crystal  symmetry  case  theory  remark  result  measured
SnInAg  F-43m, #216  -  DFT-r2SCAN  -  bulk modulus 62 GPa  -
W2ZnLa2Sr2O12  R-3, #148  -  DFT-PBEsol  -  calculated smallest direct gap 3.191 eV  -
C22H12N2O2S  P-1, #2  P = 1.5 GPa  rVV10  without LO-TO splitting  top optical phonon 3190 cm⁻¹  -
Co2NpGe2  I4/mmm, #139  -  SevenNet-l3i5 (machine-learned potential)  -  energy of formation -0.1 eV per atom  -
SrGa2PtO6  R-3  -  DFT-HSE06  -  calculated smallest direct gap 4.521 eV; median energy of the optical transitions 9.571 eV  -
CrFe5Al2  I4/mmm  -1.2% uniaxial strain along [001]  DFT-PBEsol  -  energy relative to the unstrained cell 0.907 meV/atom; uniaxial stress, positive in tension -2.395 GPa  -
PbPt2SrGe  P4/nmm, #129  -  DFT (LDA)  doubtful: it includes the strain energy of another functional's geometry  energy of formation -0.7 eV per atom  -
CuMn4C2As  P-6m2, #187  lattice parameters set to Mn4AuC2As values  PBEsol+DMFT  -  calculated band gap 0.0 eV  -
LiNb13O33  C2/m  +0.75% shear strain between [100] and [010]  DFT-r2SCAN  doubtful: the cells may differ in a second way, such as a distortion that only some of them made, so their differences needn't come from the stated change  mean electron mass 0.88 electron masses  -
SrAsP2  P-1, #2  -  DFT-r2SCAN  -  bulk modulus 48 GPa  -
Zn3SSeTe  Imm2, #44  -  PET-MAD-S 1.6 (machine-learned potential)  -  volume 23 Å³ per atom  -
FePS4  C2/m, #12  lattice parameters set to FePSe4 values  DFT (LDA)  -  net moment 0.2 μB per atom  -
SnPb2SrTe3S  Pm, #6  -2% uniaxial deformation along [100]  DFT-PBEsol  doubtful  mean electron mass 0.20 electron masses  -
titanium phosphide  Fm-3m, #225  lattice parameters set to ScP values  DFT-r2SCAN  -  calculated band gap 0.0 eV  -
Al3Ni2Co3Ti2  P4mm, #99  +1.5% uniaxial deformation along [100]  DFT-PBEsol  -  lattice constant c 14.75 Å; density 6.500 g/cm³; mean distance to the nearest neighbour 2.485 Å; shortest distance from Ni to its first shell of neighbours 2.474 Å; longest distance from Ni to its first shell of neighbours 2.877 Å; mean transverse strain -0.539 %  -
Sr3AsClBr2  P4/mmm, #123  -  LAK  -  energy of formation -2.2 eV per atom  -
Co5Y2As2  P4/mmm, #123  -  DFT-HSE06  doubtful: it includes the strain energy of another functional's geometry  energy of formation -0.3 eV per atom  -
Ti2GeN  P63/mmc  -  DFT-r2SCAN  -  volume 13 Å³ per atom  -
Hf2V  C2/m  -  DFT-r2SCAN  -  energy of formation 0.1 eV per atom  -
nickel phosphorus trisulfide  C2/m, #12  -  HSEsol  -  net moment 0.0 μB per atom  -
cuprous oxide  Fm-3m, #225  -  DFT (LDA)  -  calculated band gap 0.0 eV  Cu2O (phase not stated): band gap 2.0 eV (direct, p-type, approximate value)
UGeSe  I4/mmm, #139  +0.5% uniaxial deformation along [001]  PBEsol+SOC  doubtful  net moment 0.4 μB per atom  -
V3SrBa2O9  P1, #1  -  PBE+U  -  lattice constant a 5.701 Å; lattice constant b 5.705 Å; lattice constant c 13.95 Å  -
Sc3Sb2Te  P-3m1, #164  -  DFT-PBEsol  -  lowest optical phonon at the zone centre (negative if imaginary) 94.09 cm⁻¹  -
FeCrV2  Fm-3m, #225  -  BLYP  -  volume 12 Å³ per atom  -
CdLi2SiTe4  P1, #1  -  SevenNet-0 (machine-learned potential)  without LO-TO splitting  top optical phonon 334 cm⁻¹  -
Ga5IrZr  P4/mmm, #123  -1% (001) biaxial strain  MACE-MPA-0 (machine-learned potential)  -  volume 17 Å³ per atom  -
Hg3SSe2  P3m1, #156  +2% uniaxial deformation along [0001]  DFT-PBEsol  -  energy relative to the unstrained cell 2.106 meV/atom; uniaxial stress, positive in tension 1.252 GPa  -
GaTlZnSe2Te2  C2, #5  lattice parameters set to ZnInGaSe2Te2 values  DFT (LDA)  -  calculated band gap 0.2 eV  -
Al2SbP  I-42d, #122  -  TASK  -  calculated smallest direct gap 1.732 eV  -
phosphorus trifluoride  P6_3, #173  P = 2 GPa  rev-vdW-DF2  -  change in volume -19.00 %  -
Ga3In2P5  Cm, #8  -  DFT-r2SCAN  -  hole mass (harmonic mean over directions) 0.224 m_e  -